Calculated properties

[DFT (r2SCAN)] Mg3Au12In [P4/mmm], neutral Au vacancy (site 5 of 5), 32-atom cell: electronic DOS in a window of about ±0.4 eV centered on the Fermi energy = 0.299 states/eV per atom
[vdW-DF] ScMnCo2C [P4/mmm]: electronic DOS in a window of about ±0.4 eV centered on the Fermi energy = 0.765 states/eV per atom, spin polarization P close to the Fermi level = -45.02 %, maximum site-projected spin moment = 1.220 μB